| Formula | Symmetry | Theory | Remark | Result |
|---|---|---|---|---|
| Mg3Ag3Sn | P63/m | r2SCAN | - | mean Bader charge (Mg) 1.52 e; mean Bader charge (Ag) -0.81 e; mean Bader charge (Sn) -2.12 e |
| K3Tl3SnO8 | R-3m, #166 | r2SCAN | - | volume 16.4 Å³ per atom |
| AgCd2InSe4 | I-42m | r2SCAN+rVV10 | - | gap slope with pressure 29.6 meV/GPa; theoretical gap slope with log volume -1.60 eV; theoretical least direct gap slope with log volume -1.60 eV; hydrostatic bulk modulus 54.1 GPa |
| Hf4Cr4Si7 | I4/mmm, #139 | r2SCAN | metallic, and in good metals electrons carry most of the heat | bulk over shear modulus 1.31; longitudinal sound speed 5.89 km/s; transverse sound speed 3.63 km/s; mean sound speed 4.00 km/s; Debye temperature 484 K; minimum lattice thermal conductivity 1.2 W/(m K) |
| Ca2CoIr3 | R-3m, #166 | r2SCAN | - | absorption of a small sphere in water (400 to 700 nm) 14 μm²/μm³; absorption of a small sphere in water (700 to 1350 nm) 3.1 μm²/μm³ |
| CaLaCu3 | Cmcm | r2SCAN | - | interband ε2 (0.5 eV) 83; interband ε2 (0.75 eV) 60; interband ε2 (1 eV) 44; interband ε2 (1.25 eV) 29; interband ε2 (1.5 eV) 18; interband ε2 (2 eV) 7.9 |
| YPdAs | P-62m | r2SCAN | - | mean Bader basin volume (Y) 14.8 Å³; mean Bader basin volume (Pd) 20.6 Å³; mean Bader basin volume (As) 22.6 Å³ |
| PbCeCuSe4 | P21/m | r2SCAN | - | magnetic moment 0.00 μB per atom |
| ScZr4N | C2/c, #15 | r2SCAN | - | states at the Fermi level per eV per atom of its element (Sc 3d) 1.25; states at the Fermi level per eV per atom of its element (Zr 4d) 0.90; states at the Fermi level per eV per atom of its element (N 2p) 0.13 |
| Sc6AgAl5 | Cmmm, #65 | r2SCAN | - | interband ε2 (3 eV) 12; interband ε2 (5 eV) 6.5 |
| TmNiIn | P-62m | r2SCAN | - | colour CIELAB (L*) 77; colour CIELAB (a*) -5; colour CIELAB (b*) 2; colour CIELAB (C*) 6 |
| La2Pt3InGa4 | P-4m2, #115 | r2SCAN | - | reflectance (450 nm) 48 %; reflectance (550 nm) 51 %; reflectance (633 nm) 54 %; reflectance (650 nm) 55 % |
| Sr3Ag2Sn7 | P2/m, #10 | r2SCAN | - | volume 28.4 Å³ per atom |
| Na2SrPbCl6 | R3, #146 | r2SCAN+rVV10 | - | energy above hull 50 meV/atom; cohesive energy 3.65 eV/atom; density 3.31 g/cm³; formation energy with spin-orbit coupling -2.096 eV/atom |
| Na3Li3CoF8 | C2/m, #12 | r2SCAN+U | - | formation energy -2.89 eV per atom |
| Mg6InBi | P4/mmm, #123 | r2SCAN | - | interband ε2 (0.5 eV) 56; interband ε2 (0.75 eV) 31; interband ε2 (1 eV) 34; interband ε2 (1.25 eV) 36; interband ε2 (1.5 eV) 34; interband ε2 (2 eV) 31 |